formula, system, theory, remark, result
the aqueous cleavage of the Ge-H bond of Ge(GeH3)(OH)2-H (a cluster model of germanium) by F⁻, "3 further explicit waters, etchant at 1 mol/L, associative path", ωB97M-V/SMD//B3LYP-D4, this method missed its lab check; ωB97M-V's barriers for Ge and SiGe are far above those from measured etch rates, "Gibbs free energy barrier at 25 °C (largest rise from the reactants or any preceding minimum) 146.3 kJ mol⁻¹; common logarithm of the transition-state theory (TST) rate per bond per second in 1 molar etchant at 25 °C -12.8; common logarithm of the per-bond second-order rate constant k2 in L mol⁻¹ s⁻¹ (Eyring theory, 25 °C, infinite dilution) -12.8"
the aqueous oxidation of the Ge-H bond of GeH2(SiH3)-H (a cluster model of SiGe) by HO2⁻, "3 further explicit waters, etchant at 1 mol/L, one-step oxidation", ωB97M-V/C-PCM//B3LYP-D4, "this method missed its lab check; B3LYP-D4 and ωB97M-V disagree, so the saddle may be misplaced; probably too high, as this functional overestimates saddles with a long O-O bond; ωB97M-V's barriers for Ge and SiGe are far above those from measured etch rates", Gibbs free energy barrier at 25 °C (largest rise from the reactants or any preceding minimum) 145.7 kJ mol⁻¹; common logarithm of the transition-state theory (TST) rate per bond per second in 1 molar etchant at 25 °C -12.7
aqueous-phase reaction of H2O with SiH₂(OH)-SiF₃ (Si cluster model) that breaks the Si-Si bond, "pure water, 3 explicit water molecules added, associative alternative to the lowest pathway identified", LC-ωPBE-D3(BJ)/SMD//B3LYP-D4, this method missed its lab check; the vibrations don't confirm a saddle, Gibbs free energy barrier at 25 °C (largest rise from the reactants or any preceding minimum) 66.1 kJ mol⁻¹
aqueous oxidation of the Si-H bond of Si(AsH2)(SiH3)(OH)-H (a cluster model of silicon with arsenic) by peracetic acid, "alternative path (not the lowest found) via multi-step oxidation, 3 extra explicit waters, 1 M etchant", r2SCAN-D4/SMD//B3LYP-D4, this method missed its lab check, Gibbs free energy barrier at 25 °C (largest rise from the reactants or any preceding minimum) 63.4 kJ mol⁻¹
the aqueous cleavage of the B-O bond of [B(OH)F2-OSiH3]⁻ (a cluster model of borosilicate glass) by F⁻, "3 further explicit waters, etchant at 1 mol/L, dissociative path", ωB97M-V/SMD//B3LYP-D4, this method missed its lab check; continuum solvation is poor at so high a charge, "Gibbs free energy barrier at 25 °C (largest rise from the reactants or any preceding minimum) 130.9 kJ mol⁻¹; common logarithm of the transition-state theory (TST) rate per bond per second in 1 molar etchant at 25 °C -10.1; common logarithm of the per-bond second-order rate constant k2 in L mol⁻¹ s⁻¹ (Eyring theory, 25 °C, infinite dilution) -10.1"
the aqueous cleavage of the Si-N bond of Si(NH2)2-NH in the ring Si(NH2)2NH(SiH2NH)3 (a cluster model of silicon nitride) by HF, "3 further explicit waters, etchant at 1 mol/L, an alternative to the lowest path found, associative path", r2SCAN-D4/SMD//B3LYP-D4, this method missed its lab check; ωB97M-V's Si-N barriers are far below those from measured etch rates, Gibbs free energy barrier at 25 °C (largest rise from the reactants or any preceding minimum) 57.9 kJ mol⁻¹
wet-etch step in which aqueous F⁻ breaks the Ge-Si bond of the SiGe cluster model GeH₃-SiH₃, "explicit solvation by 3 further H2O, 1 mol dm⁻³ etchant, direct mechanism involving no adduct, as an alternative to the lowest route found", ωB97M-V/SMD//B3LYP-D4, this method missed its lab check; ωB97M-V's barriers for Ge and SiGe are far above those from measured etch rates, Gibbs free energy barrier at 25 °C (largest rise from the reactants or any preceding minimum) 177.1 kJ mol⁻¹
aqueous cleavage of the Si-C bond of Si(OH)2-CH2 in the ring Si(OH)2CH2(SiH2CH2)2 (a cluster model of SiC or SiCO) by F⁻, "3 additional explicit H₂O, etchant at 1 mol L⁻¹, associative reaction path", ωB97M-V/SMD//B3LYP-D4, this method missed its lab check, "Gibbs free energy barrier at 25 °C (largest rise from the reactants or any preceding minimum) 145.1 kJ mol⁻¹; common logarithm of the transition-state theory (TST) rate per bond per second in 1 molar etchant at 25 °C -12.6; common logarithm of the per-bond second-order rate constant k2 in L mol⁻¹ s⁻¹ (Eyring theory, 25 °C, infinite dilution) -12.6"
aqueous cleavage of the As-O bond of As(OH)2-OAs(OH)2 (a cluster model of the native oxide of a III-V compound of As) by water, "alternative direct route with no adduct rather than the lowest route found, in neat water with 3 additional explicit waters", r2SCAN-D4/SMD//B3LYP-D4, this method missed its lab check, Gibbs free energy barrier at 25 °C (largest rise from the reactants or any preceding minimum) 76.5 kJ mol⁻¹
"aqueous H₂O₂ etch step on an oxidized Ti nitride surface (cluster Ti(OH)₃-NH₂, Ti-N bond broken, O-O bond kept)", "microsolvated by 3 extra waters, 1 mol/L etchant, metal binds the entering ligand first", ωB97M-V/C-PCM//B3LYP-D4, "this method missed its lab check; the metal has fewer neighbors than in many solids, so may react far more easily than its film; the metal may hold too few waters; ωB97M-V's barriers on metals are below measured ones", Gibbs free energy barrier at 25 °C (largest rise from the reactants or any preceding minimum) 60.1 kJ mol⁻¹; common logarithm of the transition-state theory (TST) rate per bond per second in 1 molar etchant at 25 °C 2.3
"Si-O bond breaking by H2O, with assistance from H₃PO₄, in the water-solvated Si(OH)₃-OSi(OH)₃ cluster model of SiO₂", "3 additional explicit H₂O, etchant at 1 mol L⁻¹, associative reaction path", r2SCAN-D4/SMD//B3LYP-D4, this method missed its lab check; a lower path may exist, Gibbs free energy barrier at 25 °C (largest rise from the reactants or any preceding minimum) 90.3 kJ mol⁻¹; common logarithm of the transition-state theory (TST) rate per bond per second in 1 molar etchant at 25 °C -3.0
the aqueous cleavage of the Si-H bond of Si(GeH3)3-H (a cluster model of SiGe) by F⁻, "3 further explicit waters, etchant at 1 mol/L, associative path", ωB97M-V/C-PCM//B3LYP-D4, this method missed its lab check, Gibbs free energy barrier at 25 °C (largest rise from the reactants or any preceding minimum) 124.8 kJ mol⁻¹; common logarithm of the transition-state theory (TST) rate per bond per second in 1 molar etchant at 25 °C -9.1
the aqueous cleavage of the Ge-O bond of Ge(OH)3-OGe(OH)3 (a cluster model of GeO2) by HF, "3 further explicit waters, etchant at 1 mol/L, associative path", PBE0-D3(BJ)/SMD//B3LYP-D4, this method missed its lab check, Gibbs free energy barrier at 25 °C (largest rise from the reactants or any preceding minimum) 30.7 kJ mol⁻¹; common logarithm of the transition-state theory (TST) rate per bond per second in 1 molar etchant at 25 °C 7.4
aqueous Ge-H bond breaking on germanium (Ge(GeH₃)₃-H cluster) with HF as the etching species, "1 M etchant, +3 explicit H2O, direct reaction, no adduct formed", ωB97M-V/C-PCM//B3LYP-D4, this method missed its lab check; ωB97M-V's barriers for Ge and SiGe are far above those from measured etch rates, Gibbs free energy barrier at 25 °C (largest rise from the reactants or any preceding minimum) 172.9 kJ mol⁻¹; common logarithm of the transition-state theory (TST) rate per bond per second in 1 molar etchant at 25 °C -17.5
"zinc–oxygen bond breaking in Zn(OH)(H₂O)₂–OZn(OH)(H₂O)₂ on reaction with HF in water (cluster model of an oxide of indium, gallium, zinc or tin, for example IGZO or ITO)", "microsolvated by 3 extra waters, 1 mol/L etchant, metal binds the entering ligand first", ωB97M-V/C-PCM//B3LYP-D4, "this method missed its lab check; the metal has fewer neighbors than in many solids, so may react far more easily than its film; the metal may hold too few waters; ωB97M-V's barriers on metals are below measured ones; forms with a further bridge, which can be much lower, were left out", Gibbs free energy barrier at 25 °C (largest rise from the reactants or any preceding minimum) 27.0 kJ mol⁻¹; common logarithm of the transition-state theory (TST) rate per bond per second in 1 molar etchant at 25 °C 8.1
aqueous scission of the yttrium–oxygen bond in Y(OH)₂(H₂O)-OY(OH)₂(H₂O) (a molecular model for Y₂O₃) by HF in the presence of H₃O⁺, "explicit solvation by 3 extra waters, 1 molar etchant in preassociated form, bond from metal to entering group formed first", ωB97M-V/C-PCM//B3LYP-D4, "this method missed its lab check; rough, as its top isn't a saddle; the metal has fewer neighbors than in many solids, so may react far more easily than its film; the metal may hold too few waters; ωB97M-V's barriers on metals are below measured ones; forms with a further bridge, which can be much lower, were left out", Gibbs free energy barrier at 25 °C (largest rise from the reactants or any preceding minimum) 68.0 kJ mol⁻¹; base-10 logarithm of the per-bond Eyring rate in s⁻¹ at 25 °C and a pre-associated etchant concentration of 1 mol L⁻¹ 0.9